Simulation summary

We ran r2SCAN+rVV10 on orthorhombic CsReCl4 (space group No. 40) and found that its mean atoms-in-molecules (AIM) charge on Cs is 0.88 e, its mean atoms-in-molecules (AIM) charge on Re is 1.35 e and its mean atoms-in-molecules (AIM) charge on Cl is -0.56 e.
We ran r²SCAN on orthorhombic Cu4ZnSi (space group No. 63) and found that its Cu 3d partial density of states at the Fermi level per eV per Cu atom is 0.10, its Zn 3d partial density of states at the Fermi level per eV per Zn atom is 0.008 and its Si 3p partial density of states at the Fermi level per eV per Si atom is 0.56.
When monoclinic Cs3Rb2US6 (space group No. 12) is calculated with r2SCAN+rVV10, the modulus of the U atomic spin moment with SO coupling is 0.17 Bohr magnetons and the total spin magnetic moment with spin-orbit coupling is 1.00 μB per formula unit.
When cubic CuV4Se8 (space group No. 216) is calculated with r²SCAN, the formation energy is -0.83 eV/atom.
When rhombohedral ZnBeTe2 (space group No. 160) is calculated with r2SCAN+rVV10, the ΔE_hull is 28 meV per atom, the cohesive energy E_c is 3.11 eV/atom, the ρ is 5.42 g cm⁻³ and the formation energy with SOC is -0.460 eV/atom.
We ran r²SCAN on monoclinic Hf2Rh2SbAs (space group No. 6) and found that its mean atoms-in-molecules (AIM) charge on Hf is 1.74 e, its mean atoms-in-molecules (AIM) charge on Rh is -1.24 e, its mean atoms-in-molecules (AIM) charge on Sb is -0.32 e and its mean atoms-in-molecules (AIM) charge on As is -0.68 e.
We ran HSE on orthorhombic CuIn2S4 (space group No. 74) and found that its calculated bandgap energy is 1.44 eV.
We ran r²SCAN on orthorhombic LaWFe11 (space group No. 44) and found that its bulk modulus B_0 is 131 GPa.
When Cs2RbUCl6 (space group Pmmn) is calculated with r2SCAN+U shifted to the HSE06 gap, the calculated onset energy in excess of the band gap E_g is 0.35 eV, the direct absorption edge (α = 10 μm⁻¹) is 3.23 eV, the α_dir(589 nm) is 0.00 per μm and the maximum theoretical PV efficiency for a 0.5-micrometer-thick absorber (direct absorption only) is 3.7 %.
We ran r²SCAN on cubic HfNbZn4 (space group No. 216) and found that its elastic modulus c11 is 248 GPa, its elastic modulus c12 is 79.8 GPa and its elastic modulus c44 is 76.7 GPa.
When monoclinic La4C7 (space group No. 14) is calculated with r²SCAN, the ΔE_hull is 0.0 meV per atom, the cohesive energy E_c is 6.60 eV/atom and the ρ is 5.49 g cm⁻³.
We ran r²SCAN on tetragonal RhPd12Cu3 (space group No. 123) and found that its average Bader volume per Rh atom is 14.7 Å^3, its average Bader volume per Pd atom is 15.0 Å^3 and its average Bader volume per Cu atom is 11.2 Å^3.